{"compound": "alpha-Al2O3", "space_group": "R-3c", "system": "C on O's site next to Ga on Al's site, charge 0, spin 1, about C1 symmetry, nucleus: O with 4 Al at 1.86 to 2.06 Å, 2.6 Å from the atom with the most spin", "method": "HSE06", "principal component of A(¹⁷O) with the smallest absolute value [MHz]": -10.5, "¹⁷O A-tensor eigenvalue of intermediate magnitude [MHz]": -10.9, "oxygen-17 hyperfine interaction tensor eigenvalue farthest from zero [MHz]": -26.5, "core spin-polarisation contribution to A_iso(¹⁷O) [MHz]": 4.02}
{"compound": "hafnium zirconate", "space_group": "Pc", "system": "defect pair of a N dopant on an O site and an Al dopant on a Zr site, polar orthorhombic phase, Hf and Zr in alternate (001) planes, charge -1, spin 1/2, on the O site with 1 Hf and 2 Zr at a mean 2.11 Å, about C1 symmetry, nucleus: Hf with 6 O at 2.02 to 2.32 Å and 1 N at 2.22 Å, 2.22 Å from the atom with the most spin", "method": "HSE06", "remark": "the isotropic part lacks core polarization", "¹⁷⁷Hf HFC principal value A_ii (lowest in magnitude) [MHz]": -19.7, "¹⁷⁷Hf principal hyperfine coupling constant (middle by magnitude) [MHz]": -21.1, "principal component of A(¹⁷⁷Hf) with the largest absolute value [MHz]": -22.0}